First-principles data

According to PBEsol, Cd4 S2 Se1 Te1 in P3m1 (P3m1 order with 30% unlike pairs) has an energy of formation of -0.53 eV per atom.